Al1 Ga1 In2 N4 (Cm), -1% equibiaxial strain in (100) by PBEsol -> mean electron effective mass 0.12 electron masses
B3 Ga2 N4 P1 (Imm2) by PBEsol -> mean electron effective mass 0.41 electron masses
Li2 O4 W1 (Fd-3m) by PBE -> mean electron effective mass 2.67 electron masses
Co2 Mg1 O4 (Pmmn), -3.6% equibiaxial strain in (100) by r2SCAN+rVV10 -> mean electron effective mass 1.20 electron masses
Cd1 Mg1 O6 Sn2 (R3) by PBE -> mean electron effective mass 0.22 electron masses
ScNbO4 (Cmmm), +2.4% shear strain between [100] and [001] by PBEsol -> mean electron effective mass 0.82 electron masses
Hf1 O4 V1 (Cm) by PBEsol (remark: doubtful: the gap is so narrow that the bands may be inverted) -> mean electron effective mass 2.39 electron masses
MgZn5S3Se3 (Pm) by PBE -> mean electron effective mass 0.14 electron masses
Ca1 Ge1 Li2 O4 (I-42m), -1.5% biaxial strain in (001), no Poisson relaxation by PW91 -> mean electron effective mass 0.49 electron masses
Cl2 Nb1 S2 (C2/m), ε_[001] = -2.4%, uniaxial by WC (remark: doubtful) -> mean electron effective mass 1.94 electron masses
wurtzite GaP (P63mc), +1.5% biaxial strain in the (0001) plane by r2SCAN+D3(BJ)-ATM -> mean electron effective mass 0.18 electron masses [experiment: GaP (F-43m): electron mass = 0.25 m_e (n-type, cyclotron mass, B along [100], pulsed-field cyclotron resonance)]
Al1 N6 Sc2 Y3 (Cm) by rSCAN -> mean electron effective mass 0.25 electron masses
Al5B2As7 (R3m) by SCAN -> mean electron effective mass 0.12 electron masses
Mg3ZnO4 (Imm2) by rSCAN -> mean electron effective mass 0.33 electron masses
demicheleite-(I) (BiSI), ε_[100] = -4.5%, uniaxial by rev-vdW-DF2 -> mean electron effective mass 0.34 electron masses
rhombohedral CsGeI3 by PBE -> mean electron effective mass 0.36 electron masses